First-principles data

Formula, Case, Method, Remark, Result
heterobilayer with WS2 on top of polar CuInP2Se6, "commensurate 2×2/1×1 heterobilayer, strain applied to the polar layer, whose dipole points at WS2 on its Cu side", rev-vdW-DF2, not checked against measurements, "E_VBM(WS2) − E_VBM(polar layer) -0.421 eV; valence-band maximum (VBM) energy of WS2 aligned to the vacuum beneath the polar layer -6.212 eV; conduction band discontinuity, E_c(WS2) − E_c(polar layer) 0.409 eV; vacuum-aligned CBM of WS2 (vacuum reference below the polar layer) -4.323 eV"
ZrS2/Ga2Se3 heterobilayer with polar α-In2Se3-type Ga2Se3, "1×1/1×1 interface, polar sheet strained to commensurability, its P toward ZrS2, contact on its CN = 4 side", r²SCAN+rVV10, "not checked against measurements; rough, as the gap is nearly or fully closed", "E_VBM(ZrS2) − E_VBM(polar layer) -1.518 eV; valence-band maximum (VBM) energy of ZrS2 aligned to the vacuum beneath the polar layer -7.653 eV; conduction band discontinuity, E_c(ZrS2) − E_c(polar layer) -1.378 eV; vacuum-aligned CBM of ZrS2 (vacuum reference below the polar layer) -6.145 eV"
monolayer GaSe-type AlS on a polar monolayer of CuInP2S6, "√3×√3 on 1×1 cells, rotated by 30°, the polar layer strained to fit, the polar layer's dipole towards GaSe-type AlS, which lies on its side with the Cu", HSE06 on r²SCAN+rVV10 geometries, not checked against measurements, valence band offset (GaSe-type AlS's edge minus the polar layer's) -0.143 eV; valence band edge of GaSe-type AlS relative to the vacuum below the polar layer -7.253 eV; conduction band offset (GaSe-type AlS's edge minus the polar layer's) -0.176 eV; conduction band edge of GaSe-type AlS relative to the vacuum below the polar layer -4.514 eV
stack of SiO2 on Si(001) (model 3), int. 1, HSE06, one small model of the interface; this method missed its lab check, "valence-band offset between Si and amorphous SiO2, positive when the Si VBM is higher 3.43 eV; conduction band offset (CBO) of amorphous SiO2 relative to Si, positive if the amorphous SiO2 CBM is higher 2.92 eV"
stack of SiO2 on the polar faces of 4H-SiC, "interface 2, the C face, (000-1), of 4H-SiC against SiO2", TASK, one small model of the interface; the same calculation in HSE06 missed its lab check, valence band offset (VBM of 4H-SiC less that of amorphous SiO2) 2.10 eV; conduction band offset (CBM of amorphous SiO2 less that of 4H-SiC) 3.44 eV
a stack of SiO2 on relaxed Si0.5Ge0.5(001), interface 2, r²SCAN, one small model of the interface; the alloy is an ordered stand-in; the same calculation in HSE06 missed its lab check, height of the Si0.5Ge0.5 valence band maximum above that of amorphous SiO2 3.64 eV; conduction band step going from Si0.5Ge0.5 up to amorphous SiO2 2.13 eV
a stack of amorphous Al2O3 on SnO(001), interface 2, HISS, one small model of the interface; the same calculation in HSE06 missed its lab check, height of the SnO valence band maximum above that of amorphous Al2O3 3.98 eV; conduction band step going from SnO up to amorphous Al2O3 2.12 eV
a stack of HfO2/SiO2 on Si(001) (model 2), "interface 1, the upper (001) face of Si against SiO2", r²SCAN, one small model of the interface; the same calculation in HSE06 missed its lab check, "valence-band offset between Si and amorphous SiO2, positive when the Si VBM is higher 3.35 eV; conduction band offset (CBO) of amorphous SiO2 relative to Si, positive if the amorphous SiO2 CBM is higher 2.26 eV"
a stack of nitrided SiO2 on Si0.75Ge0.25(110) strained to Si, interface 1, TASK, one small model of the interface; the same calculation in HSE06 missed its lab check, height of the Si0.75Ge0.25 valence band maximum above that of amorphous SiO2 3.55 eV; conduction band step going from Si0.75Ge0.25 up to amorphous SiO2 4.13 eV
monolayer MoSe2 on a polar monolayer of α-In2Se3-type In2S3, "2×2 on √3×√3 cells, rotated by 30°, the polar layer strained to fit, the polar layer's dipole towards MoSe2, which lies on its fourfold side", r²SCAN+rVV10, not checked against measurements, "E_VBM(MoSe2) − E_VBM(polar layer) 0.103 eV; valence-band maximum (VBM) energy of MoSe2 aligned to the vacuum beneath the polar layer -7.231 eV; conduction band discontinuity, E_c(MoSe2) − E_c(polar layer) -0.042 eV; vacuum-aligned CBM of MoSe2 (vacuum reference below the polar layer) -5.647 eV"
monolayer H-MoTe2 on a polar monolayer of α-In2Se3, "2×2 on √3×√3 cells, rotated by 30°, the polar layer strained to fit, the polar layer's dipole towards H-MoTe2, which lies on its fourfold side", rev-vdW-DF2, not checked against measurements, valence band offset (H-MoTe2's edge minus the polar layer's) 0.165 eV; valence band edge of H-MoTe2 relative to the vacuum below the polar layer -6.328 eV
stack of Al2O3 on Al0.25Ga0.75N(0001), "heterointerface 2, N-polar Al0.25Ga0.75N(000-1)/Al2O3", TASK, one small model of the interface; the same calculation in HSE06 missed its lab check, height of the Al0.25Ga0.75N valence band maximum above that of amorphous Al2O3 0.84 eV; conduction band step going from Al0.25Ga0.75N up to amorphous Al2O3 1.61 eV
pseudomorphic Al0.25Ga0.75As on GaAs(001), int. 2, TASK, the alloy is an ordered stand-in; the same calculation in HSE06 missed its lab check, valence band offset (VBM of GaAs less that of Al0.25Ga0.75As) 0.16 eV
WSe2/Ga2Se3 heterobilayer with polar α-In2Se3-type Ga2Se3, "2×2 overlayer on a (√3×√3)R30° polar substrate strained to fit, tetrahedral side up, substrate P↑ (toward WSe2)", rev-vdW-DF2, not checked against measurements, E_VBM(WSe2) − E_VBM(polar layer) -0.211 eV; valence-band maximum (VBM) energy of WSe2 aligned to the vacuum beneath the polar layer -6.389 eV
a stack of HfO2/SiO2 on Si0.5Ge0.5(001) strained to Si, "interface 2, the first interface of SiO2 with HfO2", HISS, one small model of the interface; the alloy is an ordered stand-in; the same calculation in HSE06 missed its lab check, "valence band offset, VBM of amorphous SiO2 minus VBM of amorphous HfO2 -0.39 eV; E_CBM(a-HfO2) − E_CBM(a-SiO2) -1.80 eV"
stack of Si3N4 on GaN(1-100), int. 2, HISS, one small model of the interface; the same calculation in HSE06 missed its lab check, height of the GaN valence band maximum above that of amorphous Si3N4 -0.96 eV; conduction band step going from GaN up to amorphous Si3N4 2.18 eV
Si(001) substrate with a Si3N4 overlayer, int. 2, TASK, one small model of the interface; the same calculation in HSE06 missed its lab check, "valence-band offset between Si and amorphous Si3N4, positive when the Si VBM is higher 1.35 eV; conduction band offset (CBO) of amorphous Si3N4 relative to Si, positive if the amorphous Si3N4 CBM is higher 2.15 eV"
a-Al2O3/a-Si3N4 stack, int. 1, TASK, one small model of the interface; the same calculation in HSE06 missed its lab check, "valence band offset, VBM of amorphous Si3N4 minus VBM of amorphous Al2O3 2.56 eV; E_CBM(a-Al2O3) − E_CBM(a-Si3N4) -0.96 eV"
SnS2/Ga2Se3 heterobilayer with polar α-In2Se3-type Ga2Se3, "1×1 SnS2 on the octahedral side of a 1×1 polar layer, the latter strained to match with its dipole pointing away from the interface", HSE06 on r²SCAN+rVV10 geometries, not checked against measurements, "E_VBM(SnS2) − E_VBM(polar layer) -1.047 eV; valence-band maximum (VBM) energy of SnS2 aligned to the vacuum beneath the polar layer -5.976 eV; conduction band discontinuity, E_c(SnS2) − E_c(polar layer) -0.368 eV; vacuum-aligned CBM of SnS2 (vacuum reference below the polar layer) -3.515 eV"